Simulation summary

Calculations on a (0 1 2) slab of SnMgAsP [I2<sub>1</sub>2<sub>1</sub>2<sub>1</sub>] with r2SCAN meta-GGA yield a surface energy of 0.75 J/m².
With r²SCAN+rVV10, we obtain for Cu4ZrTe4 [I-42m] a magnetic moment of 0.00 μB per atom.
With r²SCAN+U, we obtain for the neutral manganese vacancy (VMn) in manganese titanium oxide MnTi<sub>2</sub>O<sub>6</sub> [P4<sub>2</sub>/mnm] a change of the net moment by a vacancy of 5 μB.
With RPA, on RPBE's structures, we obtain for a (10-10) slab of intermetallic CaNi<sub>3</sub>Al<sub>2</sub> [P6/mmm] an adsorption energy of CO in the RPA of -1.88 eV.
With r2SCAN meta-GGA, we obtain for a (0001) slab of intermetallic Nb<sub>2</sub>Zn<sub>17</sub> [R-3m] a surface energy of 0.98 J/m².
With r2SCAN meta-GGA, we obtain for a (3 1 0) slab of intermetallic Ta<sub>3</sub>Co [Pm-3n] a surface energy of 2.99 J/m².
Calculations on LiNbO2 [P63/mmc] with r2SCAN meta-GGA yield a magnetic moment of 0.00 μB per atom.
Calculations on intermetallic Fe<sub>5</sub>Ga [C2/m] with r2SCAN meta-GGA yield a mean energy of a set of vacancies of 1.55 eV.
With r2SCAN meta-GGA, we obtain for a (1 0 1) slab of barium calcium antimonide BaCaSb<sub>3</sub> [Pnna] an adsorption energy of whole NH3 in r2SCAN of -0.87 eV.
Calculations on a (1 1 1) slab of intermetallic VRh<sub>3</sub> [Pm-3m] with r2SCAN meta-GGA yield a work function of 5.05 eV.
With vdW-DF3-opt2, we obtain for tetradymite-type Sb2Te2Se [R-3m] a magnetic moment of 0.00 μB per atom.
Calculations on ordered Sn<sub>0.75</sub>Si<sub>0.25</sub> [P-4m2] with r²SCAN+rVV10 yield a calculated band gap of 0.00 eV.
With r²SCAN+U, we obtain for a (0 1 0) slab of sodium vanadium oxide NaV<sub>4</sub>O<sub>8</sub> [Cm] an adsorption energy of H2O on a metal or metalloid ion of -1.07 eV, an adsorption energy of CO on a metal or metalloid ion of -0.30 eV and an adsorption energy of CO on a metal or metalloid ion less that of H2O of 0.77 eV.
With r2SCAN meta-GGA, we obtain for V3Cr3Ge2 [R32] a bulk modulus of 116 GPa.
With r²SCAN+rVV10, we obtain for Th2OsGe [P21/m] a magnetic moment of 0.00 μB per atom.
With r2SCAN meta-GGA, we obtain for ZrNiAl-type SnPtLa a shear modulus of 47 GPa and a Young's modulus of 122 GPa.
With HSE06 hybrid DFT, we obtain for Zr3GeO8 [I-42m] a static dielectric constant of 22.8.
Calculations on a (0 1 0) slab of intermetallic Y<sub>2</sub>NiIn<sub>2</sub>Sn<sub>4</sub> [Cmmm] with r2SCAN meta-GGA (remark: on the Y side of (010), nearest to Sn and Y) yield a barrier to splitting adsorbed H2O in r2SCAN of 0.72 eV and a transition-state energy for splitting H2O in r2SCAN of -0.153 eV.
Calculations on Fe<sub>2</sub>Th<sub>2</sub>Ge<sub>2</sub>N [C2/m] with r2SCAN meta-GGA yield a shear modulus of 63 GPa and a Young's modulus of 163 GPa.
Calculations on InAsSe [C2/m] with r²SCAN+rVV10 yield a magnetic moment of 0.00 μB per atom.
Calculations on the calcium magnesium zinc telluride CaMg<sub>3</sub>Zn<sub>12</sub>Te<sub>16</sub> [I-4m2] with HSEsol yield a formation energy of -0.70 eV per atom.
Calculations on a (1 1 -1) slab of calcium aluminum tantalum oxide Ca<sub>2</sub>AlTaO<sub>6</sub> [P2<sub>1</sub>/c] with r2SCAN meta-GGA yield a surface energy of 1.48 J/m².
With rev-vdW-DF2, we obtain for Bi<sub>4</sub>As<sub>2</sub>Te<sub>3</sub> [P-3m1] a calculated band gap of 0.00 eV.
Calculations on a (0 1 -3) slab of intermetallic Ni<sub>7</sub>Pt<sub>4</sub> [P-1] with r2SCAN meta-GGA yield an adsorption energy of whole H2O in r2SCAN of -0.63 eV.